Calculated properties

Compound  Space group  Theory  Result
Ag1 Cs1 Lu1 Te3  Cmcm  r²SCAN+rVV10  interband ε2 at 3 eV 3.3; interband ε2 at 5 eV 7.0
Eu1 Ga2 Te4  Cccm  r²SCAN+rVV10  abs(m_spin) on Eu (SOC) 6.87 μ_B
C2 Na2 O6 Pb1  R-3  r²SCAN shifted to the HSE06 gap  refractive index extrapolated to infinite wavelength 1.73; electronic contribution to the dielectric constant 3.00; index of refraction at 589 nm 1.77; optical birefringence (λ → ∞) 0.143; Δn at 589 nm 0.158; reciprocal dispersive power 32
Ac1 Mg1 O6 Os1  P312  r2SCAN meta-GGA  site-averaged Os spin moment (incl. induced contributions) 1 μ_B
Fe1 Sn1 Zr1  P-62m  r2SCAN meta-GGA  nearest-neighbour Fe–Sn distance 2.67 Å; nearest-neighbour Zr–Fe distance 2.86 Å
Ni6 Pt2 W1  P-1  r2SCAN meta-GGA  magnetic moment 0.24 μB/atom
As1 O1 Pd1 Y1  P4/nmm  r2SCAN meta-GGA  CIE 1976 lightness 58; colour parameter a* -11; yellowness (b*) -11; CIELAB chroma C* 16
K2 Pa2 Se6 U1  C2/m  r²SCAN+rVV10  volume magnetization μ0M 0.20 T; spin polarisation at the Fermi level 100 %
C10H8Br2HgN2S2  C2/c  r²SCAN+rVV10  elastic modulus c44 13.0 GPa; elastic modulus c55 1.5 GPa; elastic modulus c66 1.1 GPa; elastic modulus c15 0.3 GPa; elastic modulus c25 -0.2 GPa; elastic modulus c35 -2.0 GPa
Co1 Pt2 Se6  C2/m  r²SCAN+rVV10  bare Drude plasma energy 2.20 eV; smallest principal Drude plasma energy ħω_p 1.49 eV; energy of the lowest-lying plasmon 20.91 eV; solar absorptance αs (opaque) 56 %; T_lum (film thickness 10 nm) 26 %; hyperbolic window width 0.00 eV
Ce1 K2 Tb1 Te4  P2/m  r²SCAN+rVV10  atomic volume 36.4 A^3/atom
Ca2 Ga1 Pt1  R3m  r²SCAN+rVV10  electron occupation of the 5d subshell per platinum atom 9.2; occupied Pt 5d band centre relative to EF -3.42 eV; electron occupation of the 4s subshell per gallium atom 1.5; occupied Ga 4s band centre relative to EF -6.56 eV; electron occupation of the 4p subshell per gallium atom 2.8; occupied Ga 4p band centre relative to EF -2.56 eV